DFT results

ZrN (100)/CaO (100)
functional: r2SCAN+rVV10
remark: this method failed a lab check: work of separation
work of interfacial separation: 2.55 J/m^2

Fm-3m CaS(100) on Fm-3m Mg2Sn(110), fit 2
functional: r2SCAN+rVV10
work of interfacial separation: 0.399 J/m^2
d_min (film–substrate): 2.69 angstrom
interfacial dipole energy: -1.39 eV